Formula; Space group; Method; ΔHf [eV per atom]
orthorhombic Pd2CuSn; Pmmn; DFT (r2SCAN); -0.39